{"formula": "hydroxylated h-La2O3(0001) with 10.0 OH nm⁻²", "case": "surface O atom (bonded to H and La, and to Al of the adsorbate; donating an H bond to O; 0.4 Å above the adsorbate-free surface's top heavy atom) beside the adsorbed product of the step O-H* + O-AlEt2* → (O)2AlEt* + C2H6 (earlier: AlEt3 monomer binds at O-H and loses Et as C2H6), adsorbate coverage of 0.83 per nm²", "xc": "r2SCAN on r2SCAN+rVV10 geometries", "remark": "one of several forms of this termination; the surface is metastable, as it has a lower form; the product may have lower forms", "O Bader charge (ground state) [e]": -1.49}
{"formula": "monoclinic HfO2", "sg": "P21/c", "case": "Ta on Hf's site next to Y on Hf's site, charge 0", "xc": "r²SCAN", "Bader charge on a single O atom at 3.0 Å from the defect centre, the higher of 2 distinct values there [e]": -1.27, "atoms-in-molecules (AIM) charge of one hafnium atom 3.1 Å from the defect's center [e]": 2.64, "atoms-in-molecules (AIM) charge of one oxygen atom 3.3 Å from the defect's center [e]": -1.36, "atoms-in-molecules (AIM) charge of one oxygen atom 3.7 Å from the defect's center [e]": -1.33, "atoms-in-molecules (AIM) charge of one oxygen atom 3.8 Å from the defect's center [e]": -1.36, "atoms-in-molecules (AIM) charge of one oxygen atom 4.0 Å from the defect's center [e]": -1.33}
{"formula": "p(2×1)-O/Mo(110) (0.5 ML, threefold hollow)", "case": "O atom (in ClMoO2; bonded to Mo, and to 2 Mo of the surface) of the adsorbed product of the step MoO2Cl2 → MoO2Cl* + Cl*, adsorbate coverage of 0.89 per nm²", "xc": "r2SCAN on r2SCAN+rVV10 geometries", "remark": "the product may have lower forms", "O Bader charge (ground state) [e]": -1.02, "final-state partial charge on O from Bader analysis, including the charge of the core hole [e]": -0.73, "extra electrons in the adsorbate's Bader volumes with the core hole relative to the ground state (overestimate of charge transfer)": 0.83}
{"formula": "HfZrO4", "sg": "Pc", "case": "F on O's site next to Ti on Hf's site, polar orthorhombic phase, Hf and Zr in alternate (001) planes, charge +1, on the O site with 2 Hf at 2.04 to 2.13 Å and 1 Zr at 2.17 Å", "xc": "r²SCAN", "atoms-in-molecules (AIM) charge of one oxygen atom 5.0 Å from the defect's center [e]": -1.33}
{"formula": "alpha-quartz SiO2", "sg": "P3221", "case": "B on Si's site next to interstitial K, charge 0", "xc": "r²SCAN", "average Bader charge of 2 O atoms 1.5 Å from the defect center [e]": -1.60, "atoms-in-molecules (AIM) charge of one oxygen atom 2.0 Å from the defect's center [e]": -1.61, "atoms-in-molecules (AIM) charge of one silicon atom 2.7 Å from the defect's center [e]": 3.22, "atoms-in-molecules (AIM) charge of one oxygen atom 2.8 Å from the defect's center [e]": -1.60, "atoms-in-molecules (AIM) charge of one silicon atom 3.0 Å from the defect's center [e]": 3.23, "atoms-in-molecules (AIM) charge of one oxygen atom 3.0 Å from the defect's center [e]": -1.62}
{"formula": "zircon (ZrSiO4)", "case": "F–vacancy complex (F(O)–V(Zr)), q = -1", "xc": "r²SCAN", "atoms-in-molecules (AIM) charge of one oxygen atom 3.1 Å from the defect's center [e]": -0.85, "average Bader charge of 2 O atoms 3.3 Å from the defect center (lower-valued of 2 types at that distance) [e]": -1.49, "Bader charge on a single O atom at 3.3 Å from the defect centre, the higher of 2 distinct values there [e]": -1.41, "average Bader charge of 3 O atoms 3.5 Å from the defect center [e]": -1.49, "atoms-in-molecules (AIM) charge of one zirconium atom 3.5 Å from the defect's center [e]": 2.74}
{"formula": "hydroxyl-covered anatase TiO2(001) with a terminal OH density of 4.7 × 10¹⁴ cm⁻²", "case": "surface O atom (bonded to H and Ti, and to Al of the adsorbate; donating an H bond to O; level with the adsorbate-free surface's top heavy atom) beside intact adsorbed AlMe2Cl, adsorbate coverage of 0.78 per nm²", "xc": "r2SCAN on r2SCAN+rVV10 geometries", "remark": "the real surface's full reconstruction is left out; at best metastable, as a reacted form is lower", "O Bader charge (ground state) [e]": -1.39, "final-state partial charge on O from Bader analysis, including the charge of the core hole [e]": -0.86}
{"formula": "hydroxyl-covered β-Ga2O3(010) slab with 5.8 terminal and 5.8 bridging OH per nm² of surface", "case": "surface O atom (bonded to 2 Ga, and to Ti of the adsorbate; 1.6 Å below the adsorbate-free surface's top heavy atom) beside the adsorbed product of the step O-H* + Ti(NMe2)4 → O-Ti(NMe2)3* + HNMe2, adsorbate coverage of 0.73 per nm²", "xc": "r2SCAN on r2SCAN+rVV10 geometries", "remark": "the product may have lower forms", "O Bader charge (ground state) [e]": -1.28, "final-state partial charge on O from Bader analysis, including the charge of the core hole [e]": -0.78}
{"formula": "monoclinic ZrO2", "sg": "P21/c", "case": "Nb on Zr's site next to interstitial O, charge -1", "xc": "r²SCAN", "average Bader charge of 2 O atoms 4.1 Å from the defect center [e]": -1.35, "atoms-in-molecules (AIM) charge of one oxygen atom 4.9 Å from the defect's center [e]": -1.36, "atoms-in-molecules (AIM) charge of one oxygen atom 5.0 Å from the defect's center [e]": -1.36}
{"formula": "zircon-type HfSiO4", "case": "Si–Si complex (Si(Hf)–Si(Hf)), charge 0, atom: O with 1 Si at 1.60 Å and 1 Hf at 2.10 Å, 2.7 Å from the defect", "xc": "r²SCAN", "net Bader charge on O in the ground state [e]": -1.47, "shift in the QTAIM atomic charge of O from its value in the defect-free crystal [e]": 0.01}
{"formula": "one oxygen atom introduced into the amorphous Ni55W45 structure", "case": "in one cell, at the most stable site, with nearby atoms W 2.07, W 2.07, Ni 2.09, W 2.09, W 2.23 Å away", "xc": "r²SCAN", "remark": "a most stable site has a host atom moved to another place, and a lower one may have been missed; a learned potential made the glass", "atoms-in-molecules (AIM) net charge on the O atom [e]": -1.23, "approximate V̄_O per atom [Å^3]": 5.2, "displacement of the most displaced host atom (Ni) [angstrom]": 3.25}
{"formula": "amorphous Al2O3 surface at a coverage of 7.2 OH per nm²", "case": "surface O atom (bonded to H and Al, and to Zr of the adsorbate; 0.5 Å below the adsorbate-free surface's top heavy atom) beside reacted ZrCp(NMe2)3 (turned into C11H24N3Zr (with H from the slab, on O)), adsorbate coverage of 0.45 per nm²", "xc": "r2SCAN on r2SCAN+rVV10 geometries", "remark": "one small patch, and a learned potential made the glass; the surface is metastable, as it has a lower form; other products may be lower", "O Bader charge (ground state) [e]": -1.42, "final-state partial charge on O from Bader analysis, including the charge of the core hole [e]": -0.88}